| Crystal | Case | Method | Cu vacancy formation energy with RPA correction [eV] |
|---|---|---|---|
| stannite CdCu2GeS4 | neutral vacancy on the copper sublattice | r2SCAN with the RPA's correction | 0.88 |